crystal & space group & case & functional & remark & result & expt. \\
\hline
indium gallium aluminum antimonide In$_2$Ga$_2$AlSb$_5$ & R3m, rhombohedral & - & GGA-PBEsol & doubtful: it includes the strain energy of another functional's geometry & enthalpy of formation -0.1 eV atom⁻¹ & - \\
YInScAlN4 & P2/m & - & PET-OMat-S+D3(BJ) (machine-learned potential) & - & enthalpy of formation -1.2 eV atom⁻¹ & - \\
In2GaAlSb3As & Pmm2 & - & PET-OMat-S (machine-learned potential) & - & bulk modulus B 44 GPa & - \\
Ti3Co3GeSi2 & P31m & neutral Ti vacancy, 27-atom cell & vdW-DF-C09 & - & electronic DOS in a window of about ±0.4 eV centered on the Fermi energy 0.730 states/eV per atom & - \\
indium gallium nitride In$_2$GaN$_3$ & P3m1, trigonal & neutral In vacancy defect (VIn) (site 3 of 4), 36-atom simulation cell, with respect to the elemental phases & GGA-PBE & doubtful & energy of formation 5.9 eV & - \\
PbBr2 & P-3m1 & - & PBE0@PBE & - & calculated band gap 4.0 eV & PbBr2 (Pnma): band gap = 4.23 eV (from exciton spectrum) \\
Ba-Mg compound Ba$_2$Mg & I4/mcm, tetragonal & (101) facet, t$_{film}$ = 14.0 Å & GGA-PBEsol & - & electronic DOS in a window of about ±0.2 eV centered on the Fermi energy 1.601 states/eV per atom & - \\
Cd$_2$SSe(11-20) surface & R3m, rhombohedral & t$_{film}$ = 8.4 Å & GGA-PBEsol & - & surface energy 0.4 J m⁻² & - \\
zinc blende mercuric sulfide(110) surface & - & t$_{film}$ = 12.5 Å & r²SCAN & - & conduction band minimum below the vacuum level 5.1 eV & - \\
Nb-W-Mo compound NbWMo$_2$ & Cmm2, orthorhombic & (010) facet, t$_{film}$ = 9.1 Å & GGA-PBE & - & calculated band gap 0.0 eV & - \\
Ru-Co-Rh compound Ru$_2$CoRh$_3$ & P3m1, trigonal & - & GGA-PBEsol & - & average volume per atom 13 Å3/atom & - \\
GeSSe & P3m1 & sheet, 4 layers & SCAN & doubtful: the smearing may have much effect on the result & ionization potential 5.6 eV & - \\